r2SCAN meta-GGA predicts that an In atom (bonded to 6 O; 3.82 Å from the defect) at an O vacancy (charge 0; the missing O was bonded to 1 In and 2 Ga; nearest metals Ga at 1.6 Å, Ga at 1.8 Å, In at 2.3 Å, Zn at 2.9 Å and Zn at 3.0 Å) in amorphous InGaZnO4 (remark: not checked against measurements; a learned potential made the glass; with the core hole its sign may differ) has an initial-state In 1s core-level binding energy shift relative to the In average in the defect-free film of -0.11 eV and an initial-state indium 1s core-electron binding energy minus that of the same atom without the defect of 0.47 eV.